DFT results

| Crystal | System | Functional | Remark | Isotropic hyperfine constant a(²⁹Si) [MHz] | Silicon-29 dipolar hyperfine coupling constant (A∥ − A$_{iso}$)/2 [MHz] |
|---|---|---|---|---|---|
| Si | $\mathrm{V_{Si}}$-$\mathrm{In_{Si}}$, charge -2, spin 1/2, about C2h symmetry, nucleus: Si with 3 Si at 2.34 to 2.38 Å and 1 In at 2.81 Å, 3.76 Å from the atom with the most spin, mean of 2 alike | PBEsol on HSE06 geometries | rough, as it's sensitive to the k-mesh; the isotropic part lacks core polarization | -22.5 | -3.51 |